Relaxed structures from a DFT study of these cases:
- an inhibitor layer of (tert-butyl)(dimethylamino)dimethylsilane (bound by SiMe2(tBu)(NMe2) → SiC8H20N* + ½ H2) on bare W(110)
- a full inhibitor layer of (tert-butyl)(dimethylamino)dimethylsilane (bound by SiMe2(tBu)(NMe2) → SiC8H20N* + ½ H2) on bare W(110)

They can include metastable forms and reference structures, such as a clean host or a free molecule. Learned potentials proposed many of the starting structures, and made any amorphous part.

A slab (C16H40N2Si2W84), relaxed in r2SCAN+rVV10 with the first 42 atoms held:
144
Lattice="12.9382 0 0 -5.9863 11.47 0 0 0 25" pbc="T T F"
W 3.862 0.273 6
W 11.586 0.819 6
W 6.373 1.365 6
W 1.159 1.912 6
W 8.883 2.458 6
W 3.669 3.004 6
W -1.545 3.55 6
W 6.179 4.096 6
W 0.965 4.643 6
W 8.69 5.189 6
W 3.476 5.735 6
W -1.738 6.281 6
W 5.986 6.827 6
W 0.772 7.374 6
W 8.497 7.92 6
W 3.283 8.466 6
W -1.931 9.012 6
W 5.793 9.558 6
W 0.579 10.104 6
W -4.635 10.651 6
W 3.09 11.197 6
W 0 0 8.235
W 7.724 0.546 8.235
W 2.51 1.092 8.235
W 10.235 1.639 8.235
W 5.021 2.185 8.235
W -0.193 2.731 8.235
W 7.531 3.277 8.235
W 2.317 3.823 8.235
W 10.042 4.37 8.235
W 4.828 4.916 8.235
W -0.386 5.462 8.235
W 7.338 6.008 8.235
W 2.124 6.554 8.235
W -3.09 7.101 8.235
W 4.635 7.647 8.235
W -0.579 8.193 8.235
W 7.145 8.739 8.235
W 1.931 9.285 8.235
W -3.283 9.832 8.235
W 4.441 10.378 8.235
W -0.772 10.924 8.235
W 3.861 0.265 10.482
W 11.597 0.828 10.48
W 6.365 1.351 10.474
W 1.158 1.912 10.467
W 8.891 2.473 10.475
W 3.659 2.995 10.48
W -1.543 3.559 10.484
W 6.179 4.095 10.465
W 0.963 4.635 10.477
W 8.686 5.189 10.47
W 3.476 5.736 10.469
W -1.753 6.275 10.473
W 5.985 6.827 10.472
W 0.766 7.369 10.468
W 8.504 7.925 10.469
W 3.284 8.467 10.472
W -1.915 9.019 10.474
W 5.793 9.556 10.469
W 0.584 10.105 10.469
W -4.631 10.658 10.478
W 3.089 11.199 10.466
W 12.909 0.007 12.62
W 7.75 0.548 12.619
W 10.245 1.656 12.624
W 5.012 2.168 12.623
W 7.507 3.278 12.619
W 2.347 3.815 12.619
W 4.815 4.919 12.64
W -0.337 5.464 12.638
W 7.302 6.026 12.603
W 2.161 6.558 12.637
W -3.109 7.122 12.621
W -0.557 8.171 12.619
W 7.11 8.737 12.636
W 1.968 9.266 12.604
W -3.331 9.83 12.641
W 4.454 10.376 12.639
W 2.541 1.065 12.704
W -0.222 2.755 12.703
W 10.005 4.364 12.735
W 4.635 7.647 12.653
W -0.733 10.927 12.734
C -0.052 4.032 14.575
H -0.093 5.183 14.624
H -3.566 10.114 14.634
C -3.608 11.265 14.581
H 9.185 6.468 14.99
H 0.085 8.828 15.014
H 0.924 3.889 15.066
N 10.018 4.525 15.131
N -0.739 10.776 15.132
H -4.581 11.41 15.075
H -1.985 6.431 15.238
H -1.684 8.874 15.245
H 10.398 1.445 15.298
H 4.887 2.386 15.271
H 7.913 4.503 15.331
H 1.366 10.782 15.328
H 6.613 0.921 15.37
H 8.667 2.901 15.387
C -2.926 5.955 15.516
C -0.743 9.348 15.528
C 8.775 3.939 15.702
C 0.509 11.358 15.695
Si 3.769 0.176 15.774
Si -1.437 3.664 15.779
C 4.231 1.969 16.044
H 3.332 2.588 16.037
H 11.953 1.261 16.067
C 11.048 1.873 16.069
H -3.103 6.082 16.59
H -0.578 9.232 16.605
H 0.56 5.81 16.699
H -4.236 9.536 16.733
H 8.782 3.993 16.798
H 0.505 11.314 16.792
H 10.547 1.743 17.033
H 4.735 2.104 17.007
H 1.31 0.591 17.235
H 1.042 3.303 17.243
H -0.963 6.532 17.231
H -2.714 8.802 17.249
C -0.238 5.745 17.444
C -0.875 4.349 17.497
C -3.428 9.597 17.467
C -2.776 10.987 17.503
C 2.128 0.514 17.956
C 0.218 3.368 17.958
H 2.53 1.516 18.116
H -0.169 2.361 18.118
H 10.184 5.085 18.37
H 0.211 5.975 18.418
H -3.865 9.378 18.449
H -0.909 10.234 18.387
H 4.816 0.493 18.64
C -1.976 4.344 18.565
C -1.671 10.995 18.568
H 10.481 3.368 18.66
H 1.694 0.178 18.905
H 0.641 3.712 18.91
H -1.541 4.587 19.543
H -2.108 10.783 19.551
